{"compound": "BeCu2SiS4", "space_group": "I-42m", "system": "+3% biaxial strain in the (100) plane", "method": "PBEsol", "total (electronic + ionic) dielectric constant": 9.5}
{"compound": "Fe8Ga", "space_group": "I4/mmm", "method": "PBEsol", "electronic DOS in a window of about ±0.2 eV centered on the Fermi energy [states/eV per atom]": 0.986, "spin polarisation in the vicinity of the Fermi level [%]": 19.00, "VRH shear modulus G [GPa]": 97.67, "VRH-averaged elastic modulus E [GPa]": 249.9, "C11 [GPa]": 252.9, "C12 [GPa]": 153.0}